First-principles data

compound, space group, system, theory, remark, result
InAlP₂ in the P-4m2 structure with 12.5% Mg occupancy of the In sublattice (1.4×10²¹ cm⁻³), -, "periodically doped ordered alloy, neutral impurities, r2SCAN cell parameters from before doping, excluding SOC", DFT (r2SCAN), the same calculation in HSE06 missed its lab check, calculated change in the band gap (undoped host with as many holes in jellium) 0.054 eV; optical effective mass (undoped host with as many holes in jellium) 0.702 m_e; unscreened plasma energy (undoped host with as many holes in jellium) 1.63 eV
hexagonal Be (beryllium), P6₃/mmc, "shear plane (101̄0), shear direction [1̄21̄0], remaining stresses zero", DFT (r2SCAN), -, shear modulus (at small strain) 148 GPa
bare monoclinic HfO2(-111), -, "C atom (in CH3Cl2Si; bonded to 3 H and Si) of reacted SiMeCl3 (split into CH3Cl2Si (on Hf and O) and Cl (on Hf)), coverage 0.76 per nm²", r²SCAN on r²SCAN+rVV10 geometries, other products may be lower, "Bader charge of C (ground state) -0.80 e; Bader charge of C (with the core hole, counting its charge) -1.45 e; adsorbate's gain of Bader electrons with the core hole (which overstates the charge transfer) 0.15"
a C dangling bond (backed by three Si) near the interface of SiO2 on the polar faces of 4H-SiC, -, "0.8 Å into the 4H-SiC from interface 2, the C face, (000-1), of 4H-SiC against SiO2, total charge +1, reaction: among the atoms of C-H + H on an anion, a step that breaks O-H and forms C-H", HISS + transition-state theory with a kT/h prefactor, one path at one site in one model; a more direct path may be much lower; the reactants have a lower arrangement; the same calculation in HSE06 missed its lab check, log10 of the zero-point-corrected forward rate per second (at 125 °C) -6.0; log10 of the zero-point-corrected forward rate per second (at 400 °C) 2.0
subsurface F interstitial in Ni-terminated δ-Ni₂Si(100), -, "lattice parameters b < a < c, adsorbed F at 5.7 atoms/nm² (3 per cell), the weakest-bound one placed in its lowest-energy site up to 2.15 Å deep, others left on the surface", rev-vdW-DF2, -, "largest displacement of a host atom (in the cell, from all its F atoms together) 1.24 Å; strain energy of the host lattice (in the cell, from all its F atoms together) 1.47 eV"
diamond(100)-2×1 with two H per dimer (one per atom) and an adsorbed HCl coverage of 1.0 nm⁻², -, cell area 1.01 nm², HSE06//r²SCAN+rVV10, "a rebuilt layer, which a real surface needn't reach; r2SCAN+rVV10 missed its lab check on level shifts", shift of the vacuum level from the unmodified surface (against the potential deep in the slab) 0.37 eV
h-boron nitride, P6₃/mmc, "antisite B on the N sublattice, M_tot = 1 μ_B at q = +1, M_tot = 0 μ_B at q = 0", DD-r²SCAN, -, transition level above valence band (+1/0) 1.05 eV; transition level below conduction band (+1/0) 5.69 eV
adsorbate-free (101̄0) surface of wurtzite-type ZnO, -, "reaction AlMe2(OiPr) → AlMe(OiPr)* + Me* (dissociative adsorption), surface supercell of 1.34 nm²", rev-vdW-DF2//r²SCAN+rVV10, r2SCAN+rVV10 missed its lab check on barriers, activation barrier (from the adsorbed state) 0.16 eV; transition-state energy (relative to the separated reactants) -2.64 eV; reverse barrier 0.66 eV
dissociation of adsorbed N₂H₄ into adsorbed NH₂NH and H on PF₃-precovered Rh(111) (3.0 PF₃ per nm²), -, A = 1.01 nm², optB88-vdW//rev-vdW-DF2, the same calculation in rev-vdW-DF2 missed its lab check on clean surfaces' barriers; any barrier to entering the layer is left out, energy of the transition state relative to the gas-phase reactant -0.82 eV
uncovered (111) face of copper, -, "surface Cu atom (bonded to 9 Cu, and to Al of the adsorbate; level with the adsorbate-free surface's top heavy atom; one of 2 alike) beside the adsorbed product of the step AlHMe2 → AlMe2* + H*, at a coverage of 1.14/nm²", r²SCAN+rVV10, the product may have lower forms, shortest bond length Cu-Cu 2.49 Å; longest bond length Cu-Cu 2.56 Å; bond length Cu-Al (to the adsorbate) 2.64 Å
monoclinic ZrO2, P21/c, "Y on Zr's site, charge 0, spin 1/2, about C1 symmetry, nucleus: O with 3 Zr at 2.06 to 2.18 Å, 2.68 Å from the atom with the most spin", hybrid DFT (HSE06), "a lower, rearranged state exists", principal ¹⁷O hyperfine value (smallest in size) 0.56 MHz; principal ¹⁷O hyperfine value (middle in size) 0.72 MHz; principal ¹⁷O hyperfine value (largest in size) -30.9 MHz; core-polarization part of the isotropic ¹⁷O hyperfine coupling 8.89 MHz
amorphous Ga-Zn-O with Ga:Zn = 5:1, -, "O atom (bonded to 2 Ga and 1 Zn; 2.59 Å from the defect) at interstitial H (charge -1; as H on metal; nearest metals Ga at 1.6 Å, Ga at 2.3 Å, Ga at 2.8 Å, Ga at 2.9 Å and Zn at 3.0 Å)", DFT (r2SCAN), such values missed their lab check; a learned potential made the glass; usually not the lowest form at this charge, quadrupole coupling C_Q of ¹⁷O 5.30 MHz; field-gradient asymmetry η 0.47
Bi at the Σ17 (530)[001] symmetric tilt boundary in bcc Mo, -, 1 solute atom per 0.87 nm², DFT (PBEsol), the same calculation in r2SCAN missed its lab check, segregation energy from a substitutional site in bulk Mo (negative if bound) (most stable site) -1.41 eV
"amorphous mixed oxide of indium, gallium and zinc in the atomic proportions 2:1:2", -, "In atom (neighbours O at 2.03, 2.12, 2.27, 2.34 and 2.53 Å; H at 1.80 Å; nearest metal Ga at 3.08 Å; 1.8 Å from the defect) at an O vacancy with one H 3.5 Å away (charge -1; as H on metal; the missing O was bonded to 2 In and 1 Zn; the metals nearest to the vacant site are In at 1.6 Å, Zn at 1.7 Å, Zn at 1.8 Å, In at 3.6 Å and Zn at 4.0 Å)", DFT (r2SCAN), "not checked against measurements; a learned potential made the glass; metals trap two of the electrons, and in HSE06 such forms are almost never as stable as charge +1; without the cell's charged background, about 0.2 eV higher per unit of positive charge; with the core hole its sign may differ", initial-state In 1s binding-energy shift (relative to its element's mean in the defect-free film) 0.29 eV; initial-state In 1s binding-energy shift (relative to the same atom without the defect) 0.15 eV
gas-phase dipolar dissociation e⁻ + Cr(CO)₄(OH₂) → Cr(CO)₄⁻ + H₂O⁺ + e⁻, -, -, r²SCAN-D4//ωB97X-D3(BJ), not checked against measurements, thermochemical threshold energy at 0 K 11.44 eV
amorphous In-Ga-O with In:Ga = 3:1, -, "Ga atom (with a share of the trapped electrons; neighbours O at 1.85, 1.88 and 1.95 Å; nearest metal In at 2.96 Å; 3.04 Å from the defect) at interstitial H (charge -1; as a hydroxyl; nearest metals Ga at 2.3 Å, In at 2.6 Å, In at 2.8 Å, Ga at 3.0 Å and In at 3.3 Å)", DFT (r2SCAN), "not checked against measurements; a learned potential made the glass; the structure isn't a minimum in HSE06; it may ionize in a larger cell; metals trap two of the electrons, and in HSE06 such forms are almost never as stable as charge +1; includes a lasting rearrangement of the glass; without the cell's charged background, about 0.2 eV higher per unit of positive charge; with the core hole its sign may differ", initial-state Ga 1s binding-energy shift (relative to its element's mean in the defect-free film) 0.49 eV; initial-state Ga 1s binding-energy shift (relative to the same atom without the defect) 0.23 eV
intermediate of the gas-phase ligand exchange Sc(Me-amd)Cp2 + AlH3 → ScH(Me-amd)Cp + AlH2Cp, -, "singlet, with both the old and the new bonds; Me-amd: N,N'-dimethylacetamidinate", PBE0-D3(BJ)//ωB97X-D3(BJ), not checked against measurements, enthalpy at 298 K relative to the separated reactants -57.0 kJ/mol
amorphous In-Zn-O with In:Zn = 1:5, -, "O atom (of a hydroxyl; neighbours Zn at 1.98 Å (which has 3 O), Zn at 2.02 Å (4 O), Zn at 2.34 Å (6 O); H at 1.002 Å; 1.0 Å from the defect) at interstitial H (charge -1; as a hydroxyl; nearest metals Zn at 2.4 Å, Zn at 2.5 Å, Zn at 2.7 Å, Zn at 2.8 Å and Zn at 2.8 Å)", HSE06 on r²SCAN geometries, "such values missed their lab check; a learned potential made the glass; it may ionize in a larger cell; metals trap two of the electrons, and in HSE06 such forms are almost never as stable as charge +1; the sign means little, as η is near 1", quadrupole coupling C_Q of ¹⁷O 4.35 MHz; field-gradient asymmetry η 0.97
monoclinic InGaZnO₄ (IGZO), P2/m, "vacancy–Al defect pair (V_{Ga}–Al_{Ga}), cation-ordered structure, total magnetic moment 1 μB for q = -2 and 0 μB for q = -3, metastable configuration at q = -3", DFT (r2SCAN), "the carrier changes its orbital on the way; from an extrapolated curve; such barriers missed their lab check, and real ones can be far lower", classical capture barrier from the configuration-coordinate curves (hole capture at charge -3) 0.15 eV
"amorphous mixed oxide of indium, gallium and zinc in the atomic proportions 1:3:6", -, "Zn atom (bonded to 4 O; 3.31 Å from the defect) at interstitial H (charge -1; as H on metal; nearest metals Ga at 1.6 Å, Ga at 2.0 Å, Ga at 2.9 Å, In at 3.0 Å and Zn at 3.3 Å)", DFT (r2SCAN), such values missed their lab check; a learned potential made the glass; usually not the lowest form at this charge, quadrupole coupling C_Q of ⁶⁷Zn -32.2 MHz; field-gradient asymmetry η 0.85
substitutional Ta on the S site in freestanding 2H-WS₂ monolayer, -, -, hybrid DFT (HSE06), "a lower bound, as the guest's own compounds aren't counted; not checked against measurements", "formation energy when neutral (W-rich, with Ta from bcc Ta) 3.94 eV; formation energy when neutral (S-rich, with Ta from bcc Ta) 5.32 eV"
Si(111) whose top-layer Si atoms each carry one F, -, "etch step (*Si)SiF3 + Cl(g) → *Si• + SiClF3(g) (Cl• breaking the last Si-Si back bond; once the site has reacted with 2 F2), cell area 1.15 nm²", transition-state theory on HSE06-D3(BJ)//r²SCAN+rVV10 with a ωB97M-V cluster correction, r2SCAN+rVV10 missed its lab check on barriers; an adsorbed atom starts beneath the surface; its electronic state is in doubt; semilocal DFT tends to lower or remove radicals' barriers, "log10 of the rate constant of crossing the barrier in s⁻¹ (from the adsorbed state, 25 °C) 5.8"
cubic ScAl, Pm3̄m, "beryllium impurity atoms dissolved, Δμ_i ≤ 0 and vacancy E_f ≥ 0 as the only bounds on the rich limits, no limits from other compounds", RPBE on r²SCAN geometries, the same calculation in r2SCAN missed its lab check; this route is in doubt, "equilibrium activation energy of diffusion by Al vacancies, from its most stable site (Sc-rich) 2.84 eV; equilibrium activation energy of diffusion by Al vacancies, from its most stable site (Al-rich) 3.77 eV"
amorphous In-Zn oxide (In:Zn = 2:1), -, "O atom (bonded to 4 In; 2.70 Å from the defect) at an O vacancy holding one H (charge -1; as H on metal; the missing O was bonded to 3 In and 1 Zn; nearest metals In at 1.8 Å, In at 2.3 Å, Zn at 2.7 Å, In at 3.7 Å and In at 3.8 Å)", DFT (r2SCAN), "not checked against measurements; a learned potential made the glass; it may ionize in a larger cell; metals trap two of the electrons, and in HSE06 such forms are almost never as stable as charge +1; without the cell's charged background, about 0.2 eV higher per unit of positive charge; with the core hole its sign may differ", initial-state O 1s binding-energy shift (relative to its element's mean in the defect-free film) 0.17 eV; initial-state O 1s binding-energy shift (relative to the same atom without the defect) 0.23 eV